DFT results

r2SCAN run on Hf2N2O (I4/mmm), phosphorus on the nitrogen site, 1-in-10 replacement finished: lattice constant a = 4.075 Å, c lattice constant = 10.82 Å, mean dopant–neighbour distance over the 4 closest atoms = 2.390 Å, relative variation of the volume per atom = 4.845 %
r2SCAN run on Ge2Si7C (Imm2), tin on the germanium site (next to 2 C and 2 Si), with 25% tin finished: lattice constant a = 3.744 Å, length of lattice vector b = 3.787 Å, c lattice constant = 26.69 Å, mean dopant–neighbour distance over the 4 closest atoms = 2.414 Å, relative variation of the volume per atom = 2.312 %
HSE06 run on PbBiPO5 (P-1) finished: lattice constant a = 5.985 Å, length of lattice vector b = 6.996 Å, c lattice constant = 7.016 Å
r2SCAN run on GaBNP, In substituting for Ga in a sheet, 1 in 8 finished: lattice constant a = 3.257 Å, length of lattice vector b = 5.677 Å, thickness d from the bottommost to the topmost atom = 3.369 Å, mean dopant–neighbour distance over the 2 closest atoms = 2.067 Å, change in the in-plane area per atom = 1.372 %
r2SCAN run on Lu4As2SbBi (P2/m) finished: lattice constant a = 7.202 Å, length of lattice vector b = 4.162 Å, c lattice constant = 7.301 Å, density ρ = 9.487 g/cc, nearest-neighbor distance averaged over all atoms = 2.912 Å, angle between the a and c axes of the conventional cell = 109.2 degrees
r2SCAN run on Ta5Mo (P-3m1) finished: lattice constant a = 4.632 Å, c lattice constant = 5.678 Å, density ρ = 15.75 g/cc, nearest-neighbor distance averaged over all atoms = 2.815 Å, shortest interatomic distance = 2.814 Å
PBEsol run on CeGaO3 (cerium gallate) (Pnma) finished: lattice constant a = 5.496 Å, length of lattice vector b = 7.772 Å, c lattice constant = 5.419 Å, density ρ = 7.398 g/cc, nearest-neighbor distance averaged over all atoms = 2.055 Å, shortest interatomic distance = 1.973 Å [lab value: CeGaO3 (perovskite): density = 7.333 g/cm³ (from unit-cell volume)]
r2SCAN run on CsRbCd2P2 (P-3m1), carbon on the phosphorus site, 1-in-8 replacement finished: lattice constant a = 4.351 Å, c lattice constant = 11.22 Å, mean dopant–neighbour distance over the 3 closest atoms = 2.213 Å, relative variation of the volume per atom = -2.396 %